{"compound": "HfO2(001) (monoclinic, hydroxylated, bridging OH at 7.6 nm⁻²)", "system": "surface Hf atom (bonded to 6 O, and to O of the adsorbate; 1.1 Å below the adsorbate-free surface's top heavy atom) beside intact adsorbed RuO4, surface concentration Γ = 0.95 nm⁻²", "method": "PBEsol ΔSCF on r2SCAN+rVV10 geometries", "remark": "its lab check passed, but had no case like this; its calibration, in a metal, may not carry over; less sure for a transition metal in a compound", "Hf 4f7/2 BE (vs. E_vac of the adsorbate-free surface, one-point calibration to experiment) [eV]": 21.12}
{"compound": "amorphous InZnO_x (In/Zn = 1/5)", "system": "O atom (of a hydroxyl; neighbours Zn at 2.04 Å (which has 4 O), Zn at 2.06 Å (4 O), In at 2.47 Å (6 O); H at 0.989 Å; 0.99 Å from the defect) at interstitial H (charge +1; as a hydroxyl; nearest metals Zn at 2.4 Å, Zn at 2.4 Å, Zn at 2.5 Å, In at 2.7 Å and Zn at 2.7 Å), 1 eV broadening, energies calibrated against the measured ZnO peak", "method": "r2SCAN with a full core hole", "remark": "not checked against measurements; a learned potential made the glass", "maximum cross-section σ_max of the 1st of 3 O K-edge absorption peaks [Mb]": 0.96, "O K-edge XANES peak height (absolute cross section, 2nd of 3 peaks) [Mb]": 1.38, "oxygen K-edge X-ray absorption cross section at peak 3 of 3 [Mb]": 0.40}
{"compound": "IrO2", "space_group": "P42/mnm", "system": "P trapped at a vacancy of O, P next to 3 Ir and 1 O, including the vacancy's formation, P taken from P2 gas, removed O referred to the pure element", "method": "r²SCAN", "remark": "not checked against measurements", "solution energy without ZPE correction [eV]": 1.75, "zero-point-corrected energy of solution ΔE_sol [eV]": 1.82}
{"compound": "α-Al2O3", "space_group": "R-3c", "system": "Tc on Al's site, in its lowest form at each charge", "method": "r²SCAN", "remark": "the supercell may bias an open shell's anisotropy; not checked against measurements", "sensitivity of the defect formation energy to biaxial tensile strain in the (001) plane, charge state -1, electron chemical potential at the VBM [meV/%]": -320, "strain derivative of the defect formation energy under uniaxial tension along [100], charge state -1, Fermi level at the VBM [meV/%]": -113}
{"compound": "the reaction SiHCl3* → SiHCl2* + Cl* on Ni-terminated δ-Ni2Si(100) (axes b < a < c) precovered with 13.4 Si per nm²", "system": "1.05 nm² cell", "method": "harmonic transition-state theory on RPBE//rev-vdW-DF2", "remark": "the reactant is unbound in this method, so this means little", "log₁₀ of the forward rate constant kf (s⁻¹) at 200 °C": 5.3, "log₁₀ of the forward rate constant kf (s⁻¹) at 300 °C": 6.5, "log₁₀ of the forward rate constant kf (s⁻¹) at 400 °C": 7.4}
{"compound": "amorphous GaZnO_x (Ga/Zn = 2/1)", "system": "O atom (of a hydroxyl; neighbours Zn at 1.91 Å (which has 4 O), Ga at 2.03 Å (5 O); H at 0.974 Å; 0.97 Å from the defect) at interstitial H (charge +1; as a hydroxyl; nearest metals Zn at 2.4 Å, Zn at 2.5 Å, Ga at 2.6 Å, Zn at 2.7 Å and Ga at 3.0 Å), 1 eV broadening, energies calibrated against the measured ZnO peak", "method": "r2SCAN with a full core hole", "remark": "such values missed their lab check; a learned potential made the glass; includes a lasting rearrangement of the glass", "E_onset (O K-edge, σ = 0.25 Mb) [eV]": 533.50, "O K-edge absorption centroid position in the 528–548 eV window [eV]": 539.42, "photon energy of the 1st of 2 absorption maxima at the oxygen K edge [eV]": 536.8, "photon energy of O K-edge absorption peak 2 of 2 [eV]": 543.4}
{"compound": "hydroxyl-covered β-Ga2O3(010) slab with 5.8 terminal and 5.8 bridging OH per nm² of surface", "system": "C atom (in C2H6GaO; bonded to 3 H and Ga) of the adsorbed product of the step O-GaMe2* + N2O → O-GaMe(OMe)* + N2 (earlier: GaMe3 binds at O-H and loses Me as CH4), surface concentration Γ = 0.73 nm⁻²", "method": "HSE06 ΔSCF on r2SCAN+rVV10 geometries", "remark": "its lab check passed, but had no case like this; the product may have lower forms", "C 1s BE (vs. E_vac of the adsorbate-free surface, one-point calibration to experiment) [eV]": 289.73}
{"compound": "Ga_Al near the a-Al2O3/a-InGa3Zn2O8 interface", "system": "interface 1, depth 5.1 Å into a-Al2O3, 6 oxygen neighbors", "method": "HSE06", "remark": "one site in one model; this method missed its lab check", "(+1/0) charge transition level above the a-InGa3Zn2O8 VBM [eV]": 1.00, "(+1/0) charge transition level below the CBM of amorphous InGa3Zn2O8 [eV]": 1.86, "(+1/0) charge transition level above the a-Al2O3 VBM [eV]": 0.65, "(+1/0) charge transition level below the CBM of amorphous Al2O3 [eV]": 4.79}
{"compound": "tetragonal perovskite PbTiO3", "system": "point defect Mn(Pb), μi = μi(pure element) for every species", "method": "r2SCAN with HSE06 band edges", "remark": "not checked against measurements", "formation energy for EF in the middle of the band gap [eV]": -0.86, "equilibrium charge state for a mid-gap Fermi level [e]": 1}
{"compound": "rhombohedral perovskite LaAlO3", "system": "point defect Ca(Al), best-case growth conditions for incorporation, μ_Ca = -5.31 eV and μ_Al = -7.22 eV with the elemental standard states as zero", "method": "r2SCAN with HSE06 band edges + a polaron self-interaction correction", "remark": "not checked against measurements", "energy of formation for net charge 0 with the electron chemical potential at the VBM [eV]": 3.67}
{"compound": "reaction Rh(MeCp)* → Rh(cyclo[C(CH2)CHCHCHCH])* + H* on Rh(211) precovered with 5.6 O per nm²", "system": "lateral cell area: 1.07 nm²", "method": "optB88-vdW//rev-vdW-DF2", "remark": "the same calculation in rev-vdW-DF2 missed its lab check on clean surfaces' barriers; the search may have missed a lower arrangement of the layer; it binds differently on the clean surface", "transition-state destabilization relative to the clean surface, both energies referenced to the gas (positive = less stable) [eV]": 0.79}
{"compound": "ZrC", "space_group": "Fm-3m", "system": "vacancy-mediated migration of indium, substitutional on the C site, paired with V_C", "method": "optB86b-vdW on r2SCAN geometries", "remark": "not checked against measurements; activation energies built on it missed their lab check", "barrier to long-range 3D migration [eV]": 3.43, "energy of the highest solute–vacancy exchange transition state above the lowest-energy solute–vacancy pair [eV]": 2.13}
{"compound": "Ru-decorated Σ13 [-111](431) symmetrical tilt boundary in fcc copper", "system": "substitutional (Cu replaced), solute loading 3.07 atoms per nm²", "method": "PBEsol + Landauer transport", "remark": "the same calculation in r2SCAN missed its lab check on pure metals' clean boundaries; may not be converged", "RA_doped − RA_clean [fΩ m²]": 0.525, "specific resistance [fΩ m²]": 0.666, "mean electron reflectivity [%]": 43.5, "area-normalized Landauer conductance [×10¹⁵ S/m²]": 0.6535}
{"compound": "m-ZrO2", "system": "Si(Zr)–Si(Zr) pair, charge 0, C1 symmetry, local vibrational mode: the highest of 3", "method": "r²SCAN", "remark": "its lab check passed, but had no case like this", "harmonic wavenumber ν̃ [cm⁻¹]": 907, "harmonic vibrational frequency (72-site supercell, single k-point) [cm⁻¹]": 920, "mode wavenumber in the harmonic approximation when both Si atoms in the defect are ³⁰Si rather than ²⁸Si [cm⁻¹]": 894}
{"compound": "the reaction Al(CH3)2Cl* → Al(CH3)2* + Cl* on Al-terminated Al3Ta(110) precovered with 17.2 Al per nm²", "system": "1.4 nm² cell", "method": "optB88-vdW//rev-vdW-DF2", "remark": "this method puts whole depositions too far uphill", "surface reaction energy ΔE, each adsorbate in its own cell [eV]": 0.11}
{"compound": "amorphous In-Ga-Zn oxide (In:Ga:Zn = 1:3:2)", "system": "O atom (neighbours Zn at 1.93 Å (which has 5 O), Ga at 1.94 Å (3 O), Zn at 2.10 Å (4 O), Zn at 2.10 Å (4 O); 3.27 Å from the defect) at an O vacancy (charge 0; the missing O was bonded to 2 Ga and 2 Zn; nearest metals Zn at 1.5 Å, Ga at 1.5 Å, Zn at 2.3 Å, Ga at 2.3 Å and Ga at 3.5 Å), 1 eV broadening, energy scale calibrated to ZnO's measured peak", "method": "LAK with a full core hole on r2SCAN geometries", "remark": "not checked against measurements; a learned potential made the glass", "maximum cross-section σ_max of the 1st of 2 O K-edge absorption peaks [Mb]": 1.07, "O K-edge XANES peak height (absolute cross section, 2nd of 2 peaks) [Mb]": 0.53}
{"compound": "Cl monomer on W(211)", "method": "transition-state theory on r2SCAN+rVV10 with PBEsol's prefactor", "remark": "this method missed its lab check on barriers; the program warned about an electronic state; the slab's magnetism may be an artefact", "jump rate per path along the easiest diffusion direction at 25 °C [s⁻¹]": 16000, "jump rate per path along the easiest diffusion direction at 100 °C [s⁻¹]": 810000, "jump rate per path along the easiest diffusion direction at 250 °C [s⁻¹]": 7.3e+07, "jump rate per path along the easiest diffusion direction at 400 °C [s⁻¹]": 8.8e+08}
{"compound": "bare cubic TaN(100), distorted", "system": "F atom (bonded to Ta of the surface; one of 2 alike) of reacted CF2 (split into C (on N and Ta) and 2 × F (on Ta)), coverage 0.65 per nm²", "method": "PBEsol ΔSCF on r2SCAN+rVV10 geometries", "remark": "its lab check passed, but had no case like this; the thin slab distorts; the surface is metastable, as it has a lower form; the slab is probably too thin, so it may be 0.4 eV off; other products may be lower", "binding energy of the F 1s photoemission line (zero at the Fermi level, calibrated using one measured line) [eV]": 684.24}
{"compound": "4H-SiC", "space_group": "P6_3mc", "system": "point defect Mg(Si), 4H polytype, charge -1, spin 1/2, on the quasi-cubic site of Si, about Cs symmetry, nucleus: C with 4 Si at 1.87 to 1.90 Å, 6.4 Å from the atom with the most spin, mean of 2 alike", "method": "DD-PBE0 on HSE06 geometries", "isotropic HFCC for ¹³C [MHz]": 1.96, "axial component b of the carbon-13 hyperfine tensor (A∥ = a + 2b) [MHz]": 2.97, "local spin population from Voronoi analysis [electrons]": 0.025}
{"compound": "otherwise clean (110)-oriented AlSb surface", "system": "reaction H* + H* → H2(g) (recombinative desorption) at two top atoms that face each other across a trough (Al-H and Sb-H), lateral cell area of 1.61 nm²", "method": "transition-state theory on RPBE//r2SCAN+rVV10", "remark": "r2SCAN+rVV10 missed its lab check on barriers", "base-10 logarithm of the barrier-crossing rate constant in s⁻¹ at 400 °C": 9.1, "base-10 logarithm of the barrier-crossing rate constant in s⁻¹ at 550 °C": 9.8, "base-10 logarithm of the barrier-crossing rate constant in s⁻¹ at 700 °C": 10.3}
{"compound": "H3PO4-mediated Hf–O bond scission in the HfO2 model cluster Hf(OH)3-OHf(OH)3 in water", "system": "1 supplementary explicit water, [etchant] 1 mol/L, the new group coordinating to the metal as the first step", "method": "r2SCAN-D4/SMD//B3LYP-D4", "remark": "this method missed its lab check; includes the metal's uptake of water; the metal may hold too few waters; forms with a further bridge, which can be much lower, were left out", "ΔG of the reactant complex vs. separated reactants (25 °C) [kJ/mol]": -55.4, "ΔG(INT1) at 25 °C relative to separated reactants (scissile bond intact, incoming non-water ligand coordinated to the metal) [kJ/mol]": -103.8, "relative Gibbs energy of TS2 (hydrogen transfer, 25 °C, separated reactants as zero) [kJ/mol]": -88.3, "Gibbs energy of the 2nd intermediate with respect to the infinitely separated reactants at 25 °C (bond retained, new group other than water coordinated to the metal) [kJ/mol]": -99.4, "Gibbs energy of the third activated complex (Hf-O bond forming) minus the summed Gibbs energies of the individual reactants at 25 °C [kJ/mol]": -82.7, "Gibbs free energy at 25 °C of the 3rd intermediate (bond uncleaved, newly coordinated non-aqua ligand on the metal) minus that of the isolated reactants [kJ/mol]": -105.3}
{"compound": "CO-covered Al/Cu-terminated θ-CuAl2(101) surface", "system": "lateral cell area: 1.41 nm²", "method": "r2SCAN+rVV10//rev-vdW-DF2", "remark": "not checked against measurements; at best metastable in rev-vdW-DF2; a forced packing, past saturation", "average chemisorption or physisorption energy per adsorbate at 15.6 per nm², negative if bound [eV]": -0.59}
{"compound": "(0001) surface of β-Si3N4 bearing 6.0 NH2 and 6.0 NH per square nanometer", "system": "band of the bend of NH bonded to two Si (mixed with the antisymmetric Si-N stretch of NH bonded to two Si; one mode per cell) at the reacting site after the step N-H* + Hf(OMe)4 → N-Hf(OMe)3* + MeOH, A_cell = 1.5 nm²", "method": "rev-vdW-DF2", "remark": "not checked against measurements; the product may have lower forms", "infrared band strength per cell for out-of-plane polarisation [km/mol]": 12}
{"compound": "amorphous In-Ga-Zn-O (In:Ga:Zn = 5:1:3)", "system": "O atom (bonded to 1 Ga and 3 Zn; 2.87 Å from the defect) at interstitial H (charge +1; as a hydroxyl; nearest metals Zn at 2.3 Å, Zn at 2.4 Å, Zn at 2.6 Å, In at 2.8 Å and Zn at 3.0 Å)", "method": "r²SCAN", "remark": "not checked against measurements; a learned potential made the glass; without the cell's charged background, about 0.2 eV higher per unit of positive charge; with the core hole its sign may differ", "initial-state O 1s core-level binding energy shift relative to the O average in the defect-free film [eV]": 0.09, "initial-state oxygen 1s core-electron binding energy minus that of the same atom without the defect [eV]": 0.08}